Calculated properties

GGA-PBEsol gives VAlLiP$_3$ [No. 40] an electronic density of states near the Fermi level (within about 0.4 eV) of 0.396 states/eV per atom.

LAK gives Ti$_2$ZrHfGe$_4$Si$_4$ [No. 21] (uniaxial [010] strain of -1.5%) an electronic density of states near the Fermi level (within about 0.4 eV) of 0.312 states/eV per atom.

GGA-PBE gives CoNi3Si8 [Cmmm] (+2% uniaxial strain along [001], other dimensions held) an electronic density of states near the Fermi level (within about 0.4 eV) of 0.226 states/eV per atom, a strain energy E$_s$ of 3.971 meV per atom and a longitudinal stress in uniaxial tension (+) or compression (−) of 4.841 GPa.

DFT-LDA gives SnW$_3$S$_8$ [No. 187] an electronic density of states near the Fermi level (within about 0.4 eV) of 0.096 states/eV per atom.

vdW-DF2 predicts that CuLi$_2$S$_2$ [No. 115] (P$\bar{4}$m2 ordering, 100% unlike pairs) has an electronic density of states near the Fermi level (within about 0.4 eV) of 0.654 states/eV per atom and a total energy with respect to the P$\bar{4}$m2 configuration with 67% unlike-atom pairs of 51.34 meV per atom.

r²SCAN predicts that NbTa$_2$VS$_8$ [No. 47] has an electronic density of states near the Fermi level (within about 0.4 eV) of 0.431 states/eV per atom, an electron spin polarization in an energy window around E$_F$ of 28.08 % and a maximum local spin moment of 1.587 μB.

DFT-LDA gives Au$_3$AgS$_8$ [No. 38] an electronic density of states near the Fermi level (within about 0.4 eV) of 0.347 states/eV per atom.

r²SCAN gives MoNbS$_3$Se [No. 156] (at 6 GPa) (remark: doubtful) an electronic density of states near the Fermi level (within about 0.4 eV) of 0.343 states/eV per atom.

r²SCAN predicts that cubic VPbO$_3$ (FM state) has an electronic density of states near the Fermi level (within about 0.4 eV) of 0.326 states/eV per atom, an electron spin polarization in an energy window around E$_F$ of 97.57 % and a maximum local spin moment of 0.879 μB.

r²SCAN+rVV10 predicts that MoWV$_2$S$_8$ [No. 25] (remark: doubtful) has an electronic density of states near the Fermi level (within about 0.4 eV) of 0.430 states/eV per atom.

vdW-DF-C09 predicts that Sn$_2$In$_5$Ag$_3$Au$_2$ [No. 8] ((001) plane strained biaxially by +2%, remaining dimensions unchanged) has an electronic density of states near the Fermi level (within about 0.4 eV) of 0.370 states/eV per atom.

revTPSS gives Mo3ReS4Se4 [Pm, #6] an electronic density of states near the Fermi level (within about 0.4 eV) of 0.270 states/eV per atom.

DFT-LDA predicts that ordered Sn$_{0.25}$Ge$_{0.75}$ [No. 115] (P$\bar{4}$m2-type ordering) has an electronic density of states near the Fermi level (within about 0.4 eV) of 0.083 states/eV per atom.

GGA-PBEsol predicts that NiCo$_{11}$Mo$_2$Ta$_2$ [No. 38] ((001) biaxial strain, ε = -0.75%) has an electronic density of states near the Fermi level (within about 0.4 eV) of 0.897 states/eV per atom, an electron spin polarization in an energy window around E$_F$ of -6.20 %, a maximum local spin moment of 0.303 μB, a strain energy E$_s$ of 2.183 meV per atom and an average in-plane stress (tensile positive) of -3.942 GPa.

GGA-PBE predicts that Sn$_3$HfSe$_8$ [No. 65] has an electronic density of states near the Fermi level (within about 0.4 eV) of 0.355 states/eV per atom.

GGA-PBE gives Mn2FeTe3 [R32] (-1.5% biaxial strain in the (0001) plane) an electronic density of states near the Fermi level (within about 0.4 eV) of 1.012 states/eV per atom, an electron spin polarization in an energy window around E$_F$ of -38.82 %, a maximum local spin moment of 3.609 μB, a strain energy E$_s$ of 2.343 meV per atom and an average in-plane stress (tensile positive) of -1.204 GPa.